Langmuir–Hinshelwood step RuCl2(CO)3* + Si(CH3)3* → RuCl(CO)3* + SiCl(CH3)3* on Ru(0001) / harmonic transition-state theory on optB88-vdW//rev-vdW-DF2 (remark: the same calculation in rev-vdW-DF2 missed its lab check on barriers; an earlier saddle may be higher) / log₁₀(k1/s⁻¹), forward step, per site with θ = 1 for each adsorbed reactant, T = 200 °C: -2.9 / log₁₀(k1/s⁻¹), forward step, per site with θ = 1 for each adsorbed reactant, T = 300 °C: -0.3 / log₁₀(k1/s⁻¹), forward step, per site with θ = 1 for each adsorbed reactant, T = 400 °C: 1.6 / log₁₀(k_−1/s⁻¹), reverse step, per site with θ = 1 for each reacting adsorbate, T = 300 °C: 1.7
dissociation of adsorbed CH3CH2C(O)CHCHCHCHCH into adsorbed CH3CH2C(O)CHCHCCHCH and H on Mo(110) / harmonic transition-state theory on rev-vdW-DF2 (remark: this method missed its lab check on barriers) / decadic logarithm of the forward rate coefficient in s⁻¹ at 200 °C: 10.2 / decadic logarithm of the forward rate coefficient in s⁻¹ at 300 °C: 10.8 / decadic logarithm of the forward rate coefficient in s⁻¹ at 400 °C: 11.2 / log₁₀(k_−1/s⁻¹), reverse step, per site with θ = 1 for each reacting adsorbate, T = 300 °C: 5.6